DFT results

| compound | symmetry | system | theory | remark | result |
|---|---|---|---|---|---|
| gas-phase Ru(CH2CHCH2)2 + Si2H6 → Ru(CH2CHCH2)2(SiH3)2 oxidative addition transition state | - | step 2 of 2 along the singlet reaction coordinate | ωB97X-D3(BJ) | - | Si-Si distance (bond that the reaction breaks) 2.75 Å; Si-Si Mayer bond order (bond that the reaction breaks) 0.27; Ru-Si distance (shorter bond that the reaction forms) 2.26 Å; Ru-Si Mayer bond order (shorter bond that the reaction forms) 0.97; Ru-Si distance (longer bond that the reaction forms) 2.37 Å; Ru-Si Mayer bond order (longer bond that the reaction forms) 0.75 |
| amorphous indium gallium zinc oxide with an atomic ratio of In:Ga:Zn = 10:1:1 | - | In atom (neighbours O at 2.06, 2.08, 2.12, 2.15 and 2.49 Å; nearest metal In at 3.17 Å; 3.2 Å from the defect) at interstitial H (charge +1; as a hydroxyl; nearest metals In at 2.5 Å, In at 2.6 Å, In at 2.6 Å, In at 2.7 Å and In at 3.2 Å) | LAK on r2SCAN geometries | such values missed their lab check, which had only other elements; a learned potential made the glass | quadrupole coupling C_Q of ¹¹⁵In -238 MHz; field-gradient asymmetry η 0.84 |
| freestanding ZrO2 membrane with (010) faces and 6 cation layers, derived from the antipolar orthorhombic Pbca polymorph | - | O exchanged for NH on both surfaces at 2 per 51 Å² each, indexed to lattice parameters 10.1, 5.3 and 5.1 Å | r2SCAN on r2SCAN+rVV10 geometries | not checked against measurements; the bare film is only metastable | energy change from the bare film (per O replaced by NH, taking up NH3 and giving off H2O, negative if favorable) 0.976 eV |
| In_Si near the a-SiO2/a-InGaZnO4 interface | - | at a depth of 2.1 Å in amorphous SiO2 from interface 2, 4-fold coordinated by O | r2SCAN meta-GGA | one site in one model; includes a wider rearrangement of the stack; involves a charge at which the stack's own anions bond to each other; not converged with the cell's size; the same calculation in HSE06 missed its lab check | effective correlation energy U (charge 0) -0.28 eV |
| Se vacancy with added F near the interface of h-BN on monolayer WSe2 | - | located in the single layer of WSe2, 1.6 Å off interface #1 | HSE06+D3(BJ) | one site in one model; includes a wider rearrangement of the stack; not checked against measurements | passivation reaction energy (negative if exothermic) exchanging atoms with F2 molecules (Fermi level at mid-gap of monolayer WSe2) -3.34 eV; passivation reaction energy (negative if exothermic) from HF, releasing 1/2 H2 (Fermi level at mid-gap of monolayer WSe2) -0.44 eV |
| 4H-SiC | P63mc | Cl on C's site next to a vacancy of Si, on the hexagonal site of C and the quasi-cubic site of Si, net spin 2 μB at charge +1 and 1 μB at charge 0 | r2SCAN meta-GGA | the spin is unsure; such barriers missed their lab check, and real ones can be far lower | Marcus capture barrier (electron capture at charge +1) 1.25 eV; classical capture barrier from the configuration-coordinate curves (hole capture at charge 0) 0.73 eV; Marcus capture barrier (hole capture at charge 0) 0.68 eV |
| vitreous La2O3 | - | reaction La-O + HBr → La-Br + H-O of one molecule with one La-O bond, a single bond of length 2.53 Å selected for low TS energy, target La bound to 6 O, departing O bound to 4 La at 98°, 106° and 139° from the bond | PBE0-D3(BJ) on r2SCAN+rVV10 geometries | the same calculation in r2SCAN+rVV10 missed its lab check on reaction energies; a learned potential made the glass; other bonds change too; the search is unsure in glasses with a metal; the molecule falls apart with no barrier; the attacked bond doesn't fully break; includes a lasting rearrangement of the glass | reaction energy (from the free gas and the empty glass, negative if favourable) -2.94 eV |
| vitreous InGaZnO4 | - | reaction In-O + H2 → In-H + H-O of one molecule with one In-O bond, for one 2.19 Å bond chosen as representative, with 6 O around the In under attack and 4 In around the leaving O, at 108°, 112° and 139° to the bond | r2SCAN+rVV10 | a learned potential made the glass | zero-point correction to the energy of the molecule beside the bond before it reacts (relative to the free gas and the empty glass) 0.18 eV |
| the gas-phase ligand exchange GaH(CH3)2 + SiH4 → GaH2(CH3) + SiH3CH3 | - | - | ωB97M-V//ωB97X-D3(BJ) | not checked against measurements | reaction enthalpy at 298 K -8.7 kJ/mol; Gibbs energy of reaction at 100 °C and 1 bar -12.1 kJ/mol; Gibbs energy of reaction at 200 °C and 1 bar -13.4 kJ/mol; Gibbs energy of reaction at 300 °C and 1 bar -14.8 kJ/mol; Gibbs energy of reaction at 400 °C and 1 bar -16.3 kJ/mol |
| germanium (100) surface in the 2×1 reconstruction with one hydrogen atom bonded to each dimer atom | - | N atom (in F2N; bonded to 2 F, and to Ge of the surface) of reacted NF3 (split into F2N (on Ge) and F (on Ge)), coverage = 0.78/nm2 | r2SCAN ΔSCF on r2SCAN+rVV10 geometries | not checked against measurements; other products may be lower | initial-state part of the N 1s shift (relative to N bonded to 3 F in gaseous NF3) -4.32 eV |
| pristine monoclinic HfO2(001) | - | O atom (bonded to C, and to 2 Hf of the surface) of intact adsorbed CoCp(CO)2, coverage = 0.95/nm2 | r2SCAN ΔSCF on r2SCAN+rVV10 geometries | its lab check passed, but had no case like this; the surface is metastable, as it has a lower form; a bond of the surface opens | initial-state part of the O 1s shift (relative to the substrate's own line) 1.14 eV |
| I adsorbed on clean InP(110), coverage 5.4 nm⁻² | - | reaction 1/2 I2(g) → I(surface), lateral cell area of 1.47 nm² | r2SCAN+rVV10 | this method missed its lab check on metals; a rebuilt layer, which a real surface needn't reach | mean reaction energy (from zero up to this coverage) -1.40 eV; mean reaction energy (from 4.1 per nm² up to this coverage) -1.10 eV |
| HF(ads) on Rh(100) | - | - | r2SCAN+rVV10//rev-vdW-DF2 | the same calculation in rev-vdW-DF2 missed its lab check on binding energies | harmonic free energy of adsorption at 10 Pa (200 °C) 0.58 eV; harmonic free energy of adsorption at 10 Pa (300 °C) 0.76 eV; harmonic free energy of adsorption at 10 Pa (400 °C) 0.93 eV |
| hydroxyl-covered (0001) face of alpha-Al2O3 bearing 15.3 bridged OH groups per square nanometre | - | surface O atom (bonded to 2 Al, and to Hf of the adsorbate; level with the adsorbate-free surface's top heavy atom; one of 3 alike) beside the adsorbed product of the step O-H* + (O)2HfCl2* → (O)3HfCl* + HCl (earlier: HfCl4 binds at O-H and loses Cl as HCl, then the grafted group loses Cl as HCl to another O-H), coverage = 0.73/nm2 | HSE06 ΔSCF on r2SCAN+rVV10 geometries | its lab check passed, but had no case like this; the product may have lower forms | core-level O 1s binding-energy shift (relative to the substrate's own line) 0.18 eV |
| an O vacancy with 2 N in place of 2 O beside it near the interface of amorphous Al2O3 on amorphous InGaZnO4 | - | 5.1 Å into the amorphous Al2O3 from interface 1 | HISS | one site in one model; the defect moves or rebonds away from this site; includes a wider rearrangement of the stack; an unsure charge correction; the same calculation in HSE06 missed its lab check | transition level above valence band of amorphous InGaZnO4 (+5/+3) 2.08 eV |
| SiO2(101) (α-cristobalite, 4.9 single silanols/nm²) | - | band of the Si-O stretch of OH bonded to Hf and Si (one mode per cell) at the reacting site after the step O-H* + HfCp(NMe2)3 → O-Hf(NMe2)3* + CpH, lateral cell size 1.6 nm² | rev-vdW-DF2 | the product may have lower forms | mean length of the stretching bonds 1.666 Å |